{"compound": "TiMoWNiGe8", "space_group": "Pm", "method": "LAK", "remark": "doubtful: it includes the strain energy of another functional's geometry", "formation energy referenced to the Pm phases of TiMo2NiGe8 and TiW2NiGe8 [meV atom⁻¹]": -1.091}